Simulation summary

* HfZrO4 (space group Pc), Pt on Hf's site, net spin 1 μB at charge -1 and 0 μB at charge -2, in a metastable form at charge -2: r2SCAN (remark: the host also self-traps holes; such values missed their lab check) 0 K emission peak width (FWHM) for capture of a VBM hole by the -2 charge state 0.46 eV